| Crystal | Case | Method | Remark | Result |
|---|---|---|---|---|
| S-substituted 4H-SiC (P63mc, 2.78% of Si atoms replaced, dopant density 1.3×10²¹ cm⁻³) | periodic array of neutral dopants, site beside 4 C (hexagonal), at the undoped r2SCAN lattice, site symmetry m, no spin-orbit coupling | LAK on r²SCAN geometries | not checked against measurements; another form is close in energy, and other methods may prefer it | shift upon doping of the 4th-lowest conduction-band-edge sublevel 0.499 eV; spectral weight, fourth-lowest split CBM level 21 % |
| S-substituted 4H-SiC (P63mc, 6.25% of Si atoms replaced, dopant density 3.0×10²¹ cm⁻³) | periodic array of neutral dopants, site beside 4 C (quasi-cubic), at the undoped r2SCAN lattice, site symmetry m, no spin-orbit coupling | TASK on r²SCAN geometries | not checked against measurements | shift upon doping of the 4th-lowest conduction-band-edge sublevel 0.272 eV; spectral weight, fourth-lowest split CBM level 10 % |
| P-4m2 InAlP2 doped with 1.4×10²¹ cm⁻³ C (12.5% of the In sites) | ordered alloy, periodic array of neutral dopants, at the undoped r2SCAN lattice, site symmetry m, no spin-orbit coupling | r²SCAN | not checked against measurements; another form is close in energy, and other methods may prefer it | shift on doping of the fourth-lowest level into which the conduction band edge splits (minority spin) 1.103 eV; spectral weight of the fourth-lowest level into which the conduction band edge splits (minority spin) 8 % |